SnGe₂SiO₈ (Cmm2), +2% equibiaxial strain in (001), other strain components zero | MACE-MPA-0+D3(BJ) (machine-learned potential) | ΔE vs. the undeformed cell: 10.57 meV/atom | mean in-plane normal stress in the tension-positive convention: 8.100 GPa
ordered Zr₀.₂₅Ti₀.₇₅O₂ (P2/m), -1% biaxial strain parallel to (010) | GFN1-xTB (tight binding) | ΔE vs. the undeformed cell: 1.870 meV/atom | mean in-plane normal stress in the tension-positive convention: -3.089 GPa
CdAl2GeO6 (R3), +2.25% shear strain between [1-100] and [11-20] | DFT (PBE) | ΔE vs. the undeformed cell: 1.554 meV/atom | shear stress: 2.201 GPa
α′-Ag₃In (Pm-3m), +0.5% biaxial strain parallel to (110) | SevenNet-l3i5 (machine-learned potential) | ΔE vs. the undeformed cell: 0.130 meV/atom | mean in-plane normal stress in the tension-positive convention: 0.223 GPa
CoAuC2Se2 (Pc), -0.5% biaxial strain in the (001) plane | DFT (PBE) | ΔE vs. the undeformed cell: 0.485 meV/atom | mean in-plane normal stress in the tension-positive convention: -1.148 GPa
Li6NbAsO8 (P2), +3% uniaxial strain along [010] | DFT (PBEsol) | ΔE vs. the undeformed cell: 3.045 meV/atom | uniaxial stress (+ tensile, − compressive): 3.629 GPa
TiCoIrAl (Pmmm), +2% equibiaxial strain in (010), other strain components zero | SevenNet-l3i5 (machine-learned potential) | ΔE vs. the undeformed cell: 14.57 meV/atom | mean in-plane normal stress in the tension-positive convention: 8.210 GPa
ordered CuS₀.₅Se₀.₅ (P3m1), -0.75% biaxial strain parallel to (0001) | SevenNet-0 (machine-learned potential) | ΔE vs. the undeformed cell: 0.918 meV/atom | mean in-plane normal stress in the tension-positive convention: -1.049 GPa
Ga2TeSe (P63mc), -3% biaxial strain in the (0001) plane | PET-MAD-S 1.6+D3(BJ) (machine-learned potential) | ΔE vs. the undeformed cell: 16.70 meV/atom | mean in-plane normal stress in the tension-positive convention: -3.436 GPa
ordered Sn₀.₁₂₅Si₀.₃₇₅Ge₀.₅ (P-43m), +1% biaxial strain parallel to (001) | GFN1-xTB (tight binding) | ΔE vs. the undeformed cell: 1.518 meV/atom | mean in-plane normal stress in the tension-positive convention: 1.005 GPa
Pb₅CdTe₆ (C2/m), +4.5% [010] uniaxial strain | DFT (PBE) | ΔE vs. the undeformed cell: 8.768 meV/atom | uniaxial stress (+ tensile, − compressive): 1.795 GPa
HfMoN₂ (P-6m2), +1.5% biaxial strain parallel to (0001) | PET-OMAD-S (machine-learned potential) | ΔE vs. the undeformed cell: 6.371 meV/atom | mean in-plane normal stress in the tension-positive convention: 6.494 GPa
SnPtS₃Se (P3m1), +0.8% biaxial strain parallel to (0001) | PBE+D3(BJ) | ΔE vs. the undeformed cell: 1.313 meV/atom | mean in-plane normal stress in the tension-positive convention: 1.353 GPa
Sb₂SeTe₂, 2D form, uniaxially strained by -0.5% along a shortest lattice vector | MACE-MPA-0 (machine-learned potential) | ΔE vs. the undeformed cell: 0.101 meV/atom | in-plane uniaxial stress (+ tensile, − compressive): -0.203 N/m
FePtNi₂ (Pmm2), -4.5% equibiaxial strain in (001), other strain components zero | EAM (force field) | ΔE vs. the undeformed cell: 66.18 meV/atom | mean in-plane normal stress in the tension-positive convention: -22.50 GPa
indium(II) telluride (P6₃/mmc), [11-20] axis strained by +1.6%, remaining dimensions unchanged | CHGNet 0.3.0+D3(BJ) (machine-learned potential) | ΔE vs. the undeformed cell: 0.406 meV/atom | uniaxial stress (+ tensile, − compressive): 0.224 GPa
A-type lanthanum(III) oxide, +1% [11-20] uniaxial strain | DFT (PBEsol) | ΔE vs. the undeformed cell: 0.434 meV/atom | uniaxial stress (+ tensile, − compressive): 0.931 GPa
ordered W₀.₅Mo₀.₅S₂, 2D form, biaxial strain ε_∥ = -1.5% | DFT (PBEsol) | ΔE vs. the undeformed cell: 7.743 meV/atom | mean in-plane stress (σ_xx + σ_yy)/2 (negative in compression): -2.855 N/m
GeSiCSn (P3m1), +1.6% biaxial strain parallel to (0001) | DFT (PBEsol) (remark: doubtful: it includes the strain energy of another functional's geometry) | ΔE vs. the undeformed cell: 16.13 meV/atom
SnGeSi2O8 (Cmm2), -1.6% biaxial strain in the (100) plane | SevenNet-l3i5 (machine-learned potential) | ΔE vs. the undeformed cell: 9.535 meV/atom | mean in-plane normal stress in the tension-positive convention: -10.36 GPa
Zn2Hg2S3Se (Pmm2), -0.8% uniaxial strain along [100] | SevenNet-l3i5+D3(BJ) (machine-learned potential) | ΔE vs. the undeformed cell: 0.214 meV/atom | uniaxial stress (+ tensile, − compressive): -0.382 GPa
zinc-blende InAs (F-43m), +2.4% biaxial strain in the (111) plane | DFT (PBE) | ΔE vs. the undeformed cell: 9.764 meV/atom | mean in-plane normal stress in the tension-positive convention: 2.328 GPa
CuAlTi₂O₆ (R3), +2.4% equibiaxial strain in (0001), other strain components zero | rigid-ion Morse (force field) | ΔE vs. the undeformed cell: 15.74 meV/atom | mean in-plane normal stress in the tension-positive convention: 10.41 GPa
W₂MoCrN₄ (P-3m1), -3% [0001] uniaxial strain | DFT (PBEsol) (remark: doubtful) | ΔE vs. the undeformed cell: 19.36 meV/atom | uniaxial stress (+ tensile, − compressive): -22.12 GPa
Sr₂RuNbO₆ (I4/m), +1.6% equibiaxial strain in (001), other strain components zero | MACE-MPA-0 (machine-learned potential) | ΔE vs. the undeformed cell: 6.712 meV/atom | mean in-plane normal stress in the tension-positive convention: 4.926 GPa
φ-AgIn2 (I4/mcm), +1.6% biaxial strain in the (001) plane, other dimensions held | PET-OMAD-S (machine-learned potential) | ΔE vs. the undeformed cell: 4.289 meV/atom | mean in-plane normal stress in the tension-positive convention: 1.874 GPa
titania (P3₁21), +0.5% [11-20] uniaxial strain | PET-MAD-S 1.6+D3(BJ) (machine-learned potential) | ΔE vs. the undeformed cell: 0.054 meV/atom | uniaxial stress (+ tensile, − compressive): 0.197 GPa
SnSi₅C₆ (P3m1), [0001] axis strained by +2.4%, remaining dimensions unchanged | MACE-MPA-0+D3(BJ) (machine-learned potential) | ΔE vs. the undeformed cell: 8.999 meV/atom | uniaxial stress (+ tensile, − compressive): 10.45 GPa
elemental silicon (Ia-3), +3% biaxial strain parallel to (001) | DFT (r2SCAN) | ΔE vs. the undeformed cell: 21.69 meV/atom | mean in-plane normal stress in the tension-positive convention: 6.016 GPa
SnSiGe2 (R3m), +3% biaxial strain in the (0001) plane | GFN1-xTB (tight binding) | ΔE vs. the undeformed cell: 15.99 meV/atom | mean in-plane normal stress in the tension-positive convention: 3.166 GPa
ordered InP₀.₂₅As₀.₇₅ (Pmm2), +1.2% biaxial strain parallel to (001) | DFT (PBEsol) | ΔE vs. the undeformed cell: 1.625 meV/atom | mean in-plane normal stress in the tension-positive convention: 0.823 GPa
Si₄GeC₃ (P-43m), -1% [111] uniaxial strain | DFT (r2SCAN) | ΔE vs. the undeformed cell: 1.368 meV/atom | uniaxial stress (+ tensile, − compressive): -3.416 GPa